ordered Ga$_{0.5}$Al$_{0.5}$N in Pmn2$_{1}$, uniaxial strain ε = -2.4% along [100] by WC -> electron effective mass m* 0.25 m_0
Ge2SeTe in Cm, +2% biaxial strain in the (010) plane, other dimensions held by DFT-r2SCAN -> electron effective mass m* 0.25 m_0
ScYLa$_{2}$O$_{6}$ in P3m1 by SevenNet-l3i5 (machine-learned potential) (remark: without LO-TO splitting) -> maximum zone-center phonon frequency (no LO-TO splitting) 596 1/cm
Zn3InGaO6 in R3m by DFT-PBEsol -> calculated lowest direct bandgap 0.306 eV
ordered Cd$_{0.5}$Hg$_{0.5}$Se in R3m by DFT-PBEsol -> E$_{form}$ -0.38 eV atom⁻¹
MgCdSe2 in P3m1 by DFT (LDA) -> bulk modulus B$_{0}$ 54 GPa
ordered GaP$_{0.5}$Sb$_{0.5}$ in P-4m2, ordered P-4m2 structure with 50% unlike-atom pairs by WC (remark: doubtful: it includes the strain energy of another functional's geometry) -> E$_{form}$ -0.20 eV atom⁻¹
CuC5N3H4S in P21 by r2SCAN+D3(BJ) -> shortest S–neighbor distance in the first coordination shell 1.636 Å, d$_{max}$ from S to its first coordination shell 1.636 Å